Computed values

[r²SCAN molecular dynamics] Si₀.₅Ge₀.₅(100)-(2×1) with one H per dimer atom and 4.9 Cl per nm² substituted for H, recoil ejection of SiCl from the surface, recoil: 7.965 eV to whole SiCl, direction: outward normal, Si-Ge bonds to surface: 3, depth of group's Si below highest atom: 2.03 Å, cell: 1.22 nm², temperature: 0 K, one trajectory: maximum attractive force on the departing SiCl = 4.07 eV/Å, increase in SiCl height at maximum force F_max = 1.08 angstrom, SiCl exit angle relative to the normal as it clears the surface = 34 degrees, in-plane translational energy of SiCl on leaving the surface = 0.30 eV, internal kinetic energy E_kin,int of SiCl on clearing the surface = 0.12 eV, slab kinetic energy as SiCl clears the surface = 0.65 eV